GaP (gallium monophosphide), complex of an interstitial H atom and an interstitial H atom, charge 0, D2d symmetry, local vibrational mode: the 3rd highest of 3, mainly a rattling of the whole H2 molecule by r2SCAN → Δω_harm (H → D at both defect H atoms) -181.2 1/cm, harmonic H/D frequency ratio with both H atoms of the defect replaced by D 1.377
GaN (gallium mononitride), complex of an interstitial F atom and a Ca substitutional on Ga, charge -2, Cs symmetry, local vibrational mode: the 6th highest of 8 found about its light atoms, in a phonon gap by r2SCAN (remark: its lab check passed, but had no case like this; further local modes may be missing) → isotopic shift in harmonic frequency on replacing ¹⁴N with ¹⁵N at a site 2.40 Å from the defect's F -4.5 1/cm
bixbyite diindium trioxide in Ia-3, #206, complex of an O interstitial and a Hf substitutional on In, charge -1, C1 symmetry, local vibrational mode: the highest of 5 by r2SCAN (remark: its lab check passed, but had no case like this) → ν_harm(¹⁸O) − ν_harm(¹⁶O) for isotopic substitution of the defect O -11.9 1/cm, harmonic ¹⁶O → ¹⁸O isotope shift for an O atom 2.49 Å from the defect O atom -11.4 1/cm
cubic calcium difluoride, complex of an interstitial H atom and a Ca monovacancy, charge -1, C2v symmetry, local vibrational mode: the 3rd highest of 4, a bend or wag of H across its bonds to F and F by r2SCAN → harmonic frequency shift on replacing the defect's hydrogen with deuterium -335.3 1/cm, ν(H)/ν(D) (harmonic, H → D at the defect) 1.389
GaAs (gallium monoarsenide), complex of a C substitutional on As and antisite As on the Ga sublattice, charge +1, C3v symmetry, local vibrational mode: the 2nd highest of 2, mainly a stretch of As-C by r2SCAN → harmonic isotopic shift Δν relative to ¹²C on ¹³C labeling of the defect's C atom -18.3 1/cm
InP (indium monophosphide), complex of an In monovacancy and a N substitutional on P, charge -3, C3v symmetry, local vibrational mode: the highest of 2, 2-fold degenerate by r2SCAN → harmonic ¹⁴N → ¹⁵N isotope shift for the defect N atom -18.4 1/cm
sinoite (disilicon dinitride oxide), complex of a P substitutional on Si and a P substitutional on Si, charge -2, C1 symmetry, local vibrational mode: the highest of 2, mainly a stretch of N-P by r2SCAN (remark: its lab check passed, but had no case like this) → isotopic shift in harmonic frequency on replacing ¹⁴N with ¹⁵N at a site 1.53 Å from the defect's P -32.6 1/cm
α-aluminum(III) oxide in R-3c, #167, complex of a Zn substitutional on Al and a C substitutional on O, charge +1, C1 symmetry, local vibrational mode: the only one by r2SCAN (remark: its lab check passed, but had no case like this; may lie within the host's longitudinal optical band) → harmonic isotopic shift Δν relative to ¹²C on ¹³C labeling of the defect's C atom -15.5 1/cm
4H-carborundum, complex of antisite Si on the C sublattice and a Mg substitutional on Si, 4H polytype, charge +4, Cs symmetry, local vibrational mode: the highest of 2 found about its light atoms, mostly of atoms other than the defect's Si, in a phonon gap by r2SCAN (remark: its lab check passed, but had no case like this; further local modes may be missing) → harmonic wavenumber shift on replacing ¹²C with ¹³C at a neighboring site 1.97 Å from the defect Si atom -12.0 1/cm
hafnon (hafnium(IV) silicate), complex of antisite Si on the Hf sublattice and a N substitutional on O, charge 0, Cs symmetry, local vibrational mode: the 3rd highest of 3, mostly of atoms other than the defect's Si and N, in a phonon gap by r2SCAN (remark: its lab check passed, but had no case like this; may depend on the cell's size and k-points; may lie within the host's longitudinal optical band) → Δω_harm (²⁸Si→³⁰Si at defect Si) -1.1 1/cm
α-quartz GeO2 in P3121, Hf on Ge's site next to Si on Ge's site, charge 0, C1 symmetry, local vibrational mode: the 5th highest of 9, in a phonon gap by r2SCAN (remark: its lab check passed, but had no case like this) → Δω_harm (²⁸Si→³⁰Si at defect Si) -7.6 1/cm, harmonic isotopic shift on replacing ¹⁶O with ¹⁸O at a site 1.62 Å from the defect's Si -7.7 1/cm
MgO (magnesium monoxide), complex of an interstitial H atom and a Ga substitutional on Mg, charge 0, C3v symmetry, local vibrational mode: the 2nd highest of 2, a bend or wag of H across its bond to Ga, 2-fold degenerate by r2SCAN → harmonic frequency shift on replacing the defect's hydrogen with deuterium -292.1 1/cm, ν(H)/ν(D) (harmonic, H → D at the defect) 1.337
Ge (germanium), complex of an interstitial F atom and Si at a substitutional site, at the measured lattice, charge +1, C1 symmetry, local vibrational mode: the highest of 4, shared by the defect's Si and F by r2SCAN → Δω_harm (²⁸Si→³⁰Si at defect Si) -7.4 1/cm
zinc-blende Si0.5Ge0.5 in F-43m, #216, complex of an interstitial O atom and a P substitutional on Ge, an ordered alloy, charge -1, C2v symmetry, local vibrational mode: the 2nd highest of 8 by r2SCAN → ν_harm(¹⁸O) − ν_harm(¹⁶O) for isotopic substitution of the defect O -15.6 1/cm
AlN (aluminium nitride), complex of a N interstitial and an Y substitutional on Al, charge 0, Cs symmetry, local vibrational mode: the only one, mainly a stretch of N-N by r2SCAN → harmonic ¹⁴N → ¹⁵N isotope shift for the defect N atom -21.6 1/cm, ¹⁴N → ¹⁵N isotope shift of the harmonic frequency for an N atom 1.35 Å from the defect N atom -22.0 1/cm
rutile tin(IV) oxide in P42/mnm, #136, complex of an interstitial H atom and a N substitutional on O, charge 0, Cs symmetry, local vibrational mode: the 2nd highest of 4, a bend or wag of H across its bond to N by r2SCAN → harmonic frequency shift on replacing the defect's hydrogen with deuterium -321.5 1/cm, ν(H)/ν(D) (harmonic, H → D at the defect) 1.357, harmonic ¹⁴N → ¹⁵N isotope shift for the defect N atom -1.6 1/cm